Within HSE06 hybrid DFT, the (0001) surface of CsMo3S3 (P63/m) (8.8 Å film) is found to have a calculated band gap of 0.22 eV. The (010) facet of TiSi3C4 (Cm, #8) (7.8 Å thick) was studied in HSE06 hybrid DFT, where its calculated band gap equals 1.87 eV.